crystal  space group  case  method  calculated smallest direct gap [eV]
KSbI4  C2/m  (100) in-plane biaxial strain of +0.75%  GW (G₀W₀@HSE06)  2.941